First-principles data

Fe substituting for Al in LaPtNiAl in R3m (1 in 8) was studied in GGA-PBEsol, where its near-Fermi-level density of states (DOS, window half-width ≈ 0.4 eV) equals 0.607 states/eV per atom, its degree of spin polarisation around EF equals -11.06 % and its largest atomic spin magnetic moment equals 2.603 Bohr magnetons. A neutral In interstitial (In_i) in InZnBa in C2/m, No. 12 (24 atoms/cell) was studied in r²SCAN, where its largest host-atom relaxation distance equals 3.279 Å. Within GGA-PBEsol, a neutral Zn-on-Fe antisite in Y4FeZn3 in P4/mmm (32-atom cell) (remark: doubtful) is found to have a M_tot per cell of 2.167 Bohr magnetons. Within r²SCAN, Nb4CrN5 in I4/m is found to have a near-Fermi-level density of states (DOS, window half-width ≈ 0.2 eV) of 0.369 states/eV per atom, a degree of spin polarisation around EF of 20.85 %, a VRH shear modulus G of 129.4 GPa, an isotropic Young's modulus in the Voigt–Reuss–Hill (VRH) scheme of 340.2 GPa, a second-order elastic constant C11 of 481.2 GPa and a second-order elastic constant C12 of 236.3 GPa.